When ordered MgSn$_{0.5}$Si$_{0.5}$N$_{2}$ [I$\bar{4}$2m] is calculated with TPSS, the hole mass (harmonic mean over directions) is 1.359 m_e.